[HSE06 on r2SCAN geometries] amorphous InGaZnO4 with a low mass density of 5.53 g cm⁻³, Zn atom (with a share of the trapped electrons; neighbours O at 2.03, 2.05 and 2.09 Å; nearest metal In at 2.57 Å; 2.01 Å from the defect) at an O vacancy holding one H (charge -1; as H on metal; the missing O was bonded to 3 In and 1 Zn; nearest metals In at 1.7 Å, Zn at 2.0 Å, In at 2.5 Å, In at 2.7 Å and In at 2.8 Å) (remark: such values missed their lab check; a learned potential made the glass; it may ionize in a larger cell; metals trap two of the electrons, and in HSE06 such forms are almost never as stable as charge +1): quadrupole coupling C_Q of ⁶⁷Zn = 18.3 MHz, field-gradient asymmetry η = 0.58